According to r2SCAN on r2SCAN+rVV10 geometries, MoTe₂ (2H polytype, P63/mmc) containing 5.4×10²⁰ Tc atoms per cm³ on 4.17% of its Mo lattice sites (bulk layered crystal, periodic neutral dopants, undoped r2SCAN+rVV10 lattice, site symmetry mm2, no SOC) (remark: not checked against measurements; another form is close in energy, and other methods may prefer it) has a conduction valley energy at K relative to the CB edge, undoped host of 0.139 eV, a Δ(E_K − E_CBM) of the conduction valley at K on doping of -0.019 eV, a K valley depth below the valence band maximum (undoped host) of 0.071 eV and a doping-induced change in the energy separation between the valence band maximum and the valence valley at K of -0.008 eV.

At the LAK on r2SCAN+rVV10 geometries level, 2H-MoTe2 (P63/mmc) with F on 6.25% of the Te sites (1.6×10²¹ cm⁻³) (bulk layered crystal, periodic array of neutral dopants, at the undoped r2SCAN+rVV10 lattice, site symmetry 3m, no spin-orbit coupling) (remark: not checked against measurements; another form is close in energy, and other methods may prefer it) shows a conduction valley energy at K relative to the CB edge, undoped host of 0.172 eV and a K valley depth below the valence band maximum (undoped host) of 0.025 eV.

According to LAK on r2SCAN+rVV10 geometries, MoTe₂ (2H polytype, P63/mmc) containing 5.4×10²⁰ Sb atoms per cm³ on 2.08% of its Te lattice sites (layered bulk, neutral dopants in a periodic supercell, undoped r2SCAN+rVV10 lattice parameters, without SOC) (remark: not checked against measurements) has a conduction valley energy at K relative to the CB edge, undoped host of 0.172 eV, a Δ(E_K − E_CBM) of the conduction valley at K on doping of 0.002 eV, a K valley depth below the valence band maximum (undoped host) of 0.025 eV and a doping-induced change in the energy separation between the valence band maximum and the valence valley at K of 0.025 eV.